First-principles data

Compound & Symmetry & System & Functional & Remark & Electron effective mass [electron masses] \\
\hline
PtZnO2 & P4/nmm & - & PBE & doubtful & 0.19 \\
Al3GaIn2Sb5As & Cm & - & mBJ & - & 0.08 \\
Pt2Sn2Se5S3 & - & two-dimensional structure & LDA & - & 0.64 \\
WS2 (tungsten sulfide) & P63/mmc & two-dimensional structure, 1 monolayer & GLLB-SC & - & 0.31 \\